{"compound": "trigonal Hf4ZrSe9Te", "space_group": "P3m1, No. 156", "system": "neutral missing Se atom (site 5 of 9), 45-atom cell, μi = μi(pure element)", "method": "DFT (PBEsol)", "remark": "doubtful: it includes the strain energy of another functional's geometry", "ΔEf [eV]": 3.0}
{"compound": "rhombohedral ordered Ga0.2Al0.8Sb", "space_group": "R3m, No. 160", "system": "neutral Ga self-interstitial, 40-atom cell, μi = μi(pure element)", "method": "DFT (LDA)", "remark": "doubtful: it includes the strain energy of another functional's geometry", "ΔEf [eV]": 1.4}
{"compound": "CdZn3O4", "space_group": "P3m1", "system": "neutral O vacancy (site 3 of 4), 32-atom cell, from the pure elements", "method": "PBE+D4", "remark": "doubtful: it includes the strain energy of another functional's geometry", "ΔEf [eV]": 3.8}
{"compound": "GaAlN2", "space_group": "P3m1", "system": "neutral Ga vacancy (site 2 of 2), 32-atom cell, from the pure elements", "method": "SevenNet-l3i5+D3(BJ) (machine-learned potential)", "ΔEf [eV]": 7.6}
{"compound": "trigonal CoAl2", "space_group": "P-3m1, No. 164", "system": "neutral H interstitial defect, supercell size: 27 atoms, chemical potential limit: Co-rich", "method": "PET-OMat-S (machine-learned potential)", "ΔEf [eV]": 0.1}
{"compound": "monoclinic GeSiN2O", "space_group": "Cm, No. 8", "system": "neutral Si antisite on the Ge site, 30-atom cell, μi = μi(pure element)", "method": "DFT (PBE)", "remark": "doubtful: it includes the strain energy of another functional's geometry", "ΔEf [eV]": -2.8}
{"compound": "cubic Co3O4", "space_group": "Fd-3m, No. 227", "system": "neutral missing Co atom (4-fold site), supercell size: 28 atoms, chemical potential limit: Co-rich", "method": "DFT (PBE)", "remark": "doubtful", "ΔEf [eV]": 1.7}
{"compound": "rhombohedral Hf8C5", "space_group": "R-3m, No. 166", "system": "neutral H interstitial defect, supercell size: 26 atoms, chemical potential limit: C-rich", "method": "DFT (PBE)", "ΔEf [eV]": -0.7}